r²SCAN-D4//ωB97X-D3(BJ) gives the gas-phase dissociative ionization e⁻ + GaMe2(iPr) → GaMe2⁺ + iPr + 2 e⁻ (remark: not checked against measurements) a reaction threshold energy from thermochemistry at 0 K of 8.53 eV.
B2GP-PLYP-D3(BJ)//ωB97X-D3(BJ) predicts that the reaction CoFCl(g) + e⁻ → CoCl⁺(g) + F(g) + 2e⁻ (remark: not checked against measurements) has a reaction threshold energy from thermochemistry at 0 K of 13.74 eV.
B2GP-PLYP-D3(BJ)//ωB97X-D3(BJ) predicts that the gas-phase ion-pair formation e⁻ + BMeI → BMe⁺ + I⁻ + e⁻ (remark: not checked against measurements) has a reaction threshold energy from thermochemistry at 0 K of 8.23 eV.
PBE0-D3(BJ)//ωB97X-D3(BJ) predicts that the gas-phase reaction e + TaOI2 → TaOI + I⁺ + 2e (remark: not checked against measurements; includes a large, rough spin-orbit shift; a ground state's spin is unsure) has a reaction threshold energy from thermochemistry at 0 K of 14.13 eV.
B2GP-PLYP-D3(BJ)//ωB97X-D3(BJ) predicts that the gas-phase dissociative ionization e⁻ + AuMe(N2) → Au(N2)⁺ (rearranged) + CH3 + 2 e⁻ (remark: not checked against measurements) has a reaction threshold energy from thermochemistry at 0 K of 11.35 eV.
PBE0-D3(BJ)//ωB97X-D3(BJ) gives the gas-phase ion-pair formation e⁻ + BMe2(iPr) → BMe2⁺ + iPr⁻ + e⁻ (remark: not checked against measurements) a reaction threshold energy from thermochemistry at 0 K of 10.36 eV.
ωB97M-V//ωB97X-D3(BJ) predicts that the gas-phase dissociative electron attachment e⁻ + 2-C4F8 → CF3CFCF + CF3⁻ (parent molecule: (E)-octafluoro-2-butene) (remark: not checked against measurements) has a reaction threshold energy from thermochemistry at 0 K of 2.67 eV.
ωB97M-V//ωB97X-D3(BJ) predicts that the EI fragmentation ZrF4(CO) + e⁻ → [CO]⁺ + ZrF4 + 2e⁻ (gas phase) (remark: not checked against measurements) has a reaction threshold energy from thermochemistry at 0 K of 14.49 eV.
B2GP-PLYP-D3(BJ)//ωB97X-D3(BJ) predicts that the gas-phase dissociative electron attachment e⁻ + Si(CH2SiMe3)(OMe)3 → Si(OMe)3⁻ + CH2SiMe3 (remark: not checked against measurements) has a reaction threshold energy from thermochemistry at 0 K of 2.87 eV.
PBE0-D3(BJ)//ωB97X-D3(BJ) predicts that the gas-phase ion-pair formation e⁻ + CuCp(C2Me2) → CuCp⁻ + MeC≡CMe⁺ + e⁻ (C2Me2: 2-butyne) (remark: not checked against measurements; a structure keeps a stray imaginary mode) has a reaction threshold energy from thermochemistry at 0 K of 9.99 eV.
PBE0-D3(BJ)//ωB97X-D3(BJ) predicts that the gas-phase dissociative electron attachment e⁻ + c-C4H3F5 → C4H2F5⁻ (SMILES FC1[CH]C(F)(F)C1(F)F) + H (parent molecule: 1,1,2,2,3-pentafluorocyclobutane) (remark: not checked against measurements) has a reaction threshold energy from thermochemistry at 0 K of 1.69 eV.
r²SCAN-D4//ωB97X-D3(BJ) gives the gas-phase dissociative electron attachment e⁻ + Te(SiMe3)F → Te(SiMe3) + F⁻ (remark: not checked against measurements) a reaction threshold energy from thermochemistry at 0 K of 0.11 eV.
CCSD(T)//ωB97X-D3(BJ) gives the gas-phase ion-pair formation e⁻ + InF3(C2H4) → InF2(C2H4)⁺ + F⁻ + e⁻ (remark: not checked against measurements) a reaction threshold energy from thermochemistry at 0 K of 9.15 eV.
ωB97M-V//ωB97X-D3(BJ) predicts that the ion-pair process e⁻ + MoCl5(AsH3) → [MoCl5]⁻ + [AsH3]⁺ + e⁻ (gas phase) (remark: not checked against measurements; far from the other functionals) has a reaction threshold energy from thermochemistry at 0 K of 5.73 eV.
PBE0-D3(BJ)//ωB97X-D3(BJ) predicts that the gas-phase dissociative electron attachment e⁻ + SnMe3(NSi2H6) → SnMe3 + NSi2H6⁻ (remark: not checked against measurements) has a reaction threshold energy from thermochemistry at 0 K of 0.78 eV.
ωB97M-V//ωB97X-D3(BJ) gives the gas-phase dissociative electron attachment e⁻ + IrMeF3 → IrMeF2 + F⁻ (remark: not checked against measurements; a ground state's spin is unsure) a reaction threshold energy from thermochemistry at 0 K of -0.61 eV.
CCSD(T)//ωB97X-D3(BJ) gives the gas-phase dissociative ionization e⁻ + GeMe3(SiH3) → GeMe2(SiH3) + CH3⁺ + 2 e⁻ (remark: not checked against measurements) a reaction threshold energy from thermochemistry at 0 K of 13.13 eV.
ωB97M-V//ωB97X-D3(BJ) predicts that the neutral F loss channel in DEA to gaseous TiF4(NH3) leaving TiF3(NH3)⁻ as a loosely bound complex (remark: not checked against measurements; a ground state's spin is unsure; spin-contaminated) has a reaction threshold energy from thermochemistry at 0 K of 5.03 eV.
CCSD(T)//ωB97X-D3(BJ) gives the dissociative attachment process e + FeI2 → I + FeI⁻ in the gas phase (remark: not checked against measurements) a reaction threshold energy from thermochemistry at 0 K of 1.57 eV.
PBE0-D3(BJ)//ωB97X-D3(BJ) gives the gas-phase dissociative ionization e⁻ + ZnEt(NEt2) → Zn(NEt2)⁺ + C2H5 + 2 e⁻ (remark: not checked against measurements) a reaction threshold energy from thermochemistry at 0 K of 9.86 eV.
CCSD(T)//ωB97X-D3(BJ) gives the gas-phase dissociative ionization e⁻ + TeH(OSiMe3) → TeH + OSiMe3⁺ (rearranged) + 2 e⁻ (remark: not checked against measurements) a reaction threshold energy from thermochemistry at 0 K of 8.73 eV.
r²SCAN-D4//ωB97X-D3(BJ) gives Cl⁻ formation from gaseous SnCl2 by electron-induced ion-pair dissociation, leaving SnCl⁺ (remark: not checked against measurements) a reaction threshold energy from thermochemistry at 0 K of 7.64 eV.
CCSD(T)//ωB97X-D3(BJ) gives the gas-phase dissociative electron attachment e⁻ + SiH3(NHtBu) → SiH2(NHtBu)⁻ + H (remark: not checked against measurements) a reaction threshold energy from thermochemistry at 0 K of 2.70 eV.
ωB97M-V//ωB97X-D3(BJ) gives the gas-phase dissociative ionization e⁻ + Zr(MeCp)2Me → Zr(MeCp)Me + MeCp⁺ + 2 e⁻ (remark: not checked against measurements; a ground state's spin is unsure) a reaction threshold energy from thermochemistry at 0 K of 12.76 eV.
CCSD(T)//ωB97X-D3(BJ) gives the gas-phase dissociative electron attachment e⁻ + ReO(OMe) → Re(OMe) + O⁻ (remark: not checked against measurements; some of this molecule's thresholds have a large triples correction) a reaction threshold energy from thermochemistry at 0 K of 5.65 eV.
B2GP-PLYP-D3(BJ)//ωB97X-D3(BJ) gives the gas-phase dissociative electron attachment e⁻ + MoOBr3 → MoOBr2⁻ + Br (remark: not checked against measurements) a reaction threshold energy from thermochemistry at 0 K of 0.84 eV.
r²SCAN-D4//ωB97X-D3(BJ) predicts that the gas-phase reaction e + VOBr2 → VOBr + Br⁺ + 2e (remark: not checked against measurements) has a reaction threshold energy from thermochemistry at 0 K of 15.70 eV.
PBE0-D3(BJ)//ωB97X-D3(BJ) gives O⁻ formation from gaseous CrOCl3 by electron-induced ion-pair dissociation, leaving CrCl3⁺ (remark: not checked against measurements) a reaction threshold energy from thermochemistry at 0 K of 12.53 eV.
r²SCAN-D4//ωB97X-D3(BJ) gives the gas-phase reaction e + BCl2(AsH3) → BCl(AsH3) + Cl⁺ + 2e (remark: not checked against measurements; a ligand is only loosely held, with no true bond) a reaction threshold energy from thermochemistry at 0 K of 17.31 eV.
CCSD(T)//ωB97X-D3(BJ) predicts that the gas-phase dissociative ionization e⁻ + AlEtCl → AlCl + C2H5⁺ + 2 e⁻ (remark: not checked against measurements) has a reaction threshold energy from thermochemistry at 0 K of 9.29 eV.
ωB97M-V//ωB97X-D3(BJ) gives the gas-phase dissociative ionization e⁻ + Rh(Me-amd)(C2H4) → Rh(Me-amd) + C2H4⁺ + 2 e⁻ (Me-amd: N,N'-dimethylacetamidinato) (remark: not checked against measurements; a ground state's spin is unsure) a reaction threshold energy from thermochemistry at 0 K of 12.10 eV.
r²SCAN-D4//ωB97X-D3(BJ) predicts that the EI fragmentation TiCl4(AsH3) + e⁻ → [AsH3]⁺ + TiCl4 + 2e⁻ (gas phase) (remark: not checked against measurements) has a reaction threshold energy from thermochemistry at 0 K of 9.74 eV.